Within optB88-vdW//rev-vdW-DF2, HCO on Ir(211) at an initial Cp coverage of 1.6 nm⁻² (A = 1.82 nm²) (remark: the same calculation in rev-vdW-DF2 missed its lab check on clean surfaces) is found to have a formation energy relative to CH4(g), H2O(g) and H2(g) of 0.64 eV. Within r2SCAN, O interstitial (O_i) near the interface, m-HfO2(001) on a-SiO2 (0.1 Å into the monoclinic HfO2 from interface 1, bonded to 1 O at charge +2, bonded to 2 Si at charge -2, Fermi level at the VBM of monoclinic HfO2, against O2 molecules) (remark: one site in one model; its depth differs with its charge; not checked against measurements) is found to have an E^f (q = +1) of 0.59 eV. Within HSE06, oxygen vacancy in amorphous indium–gallium–zinc oxide (In:Ga:Zn atomic ratio 2:1:1) (O environment 1In + 2Ga, 4-site mean, EF at the conduction band edge, with respect to ½O2) (remark: a learned potential made the glass; not checked against measurements) is found to have a defect formation energy E^f[X^q] for q = +2 of 2.85 eV. HfH(NH) adsorbed on Hf/N-terminated HfN(100) was studied in RPBE//rev-vdW-DF2 (remark: the same calculation in rev-vdW-DF2 missed its lab check), where its energy of formation from Hf(s), NH3(g) and H2(g) equals -0.54 eV.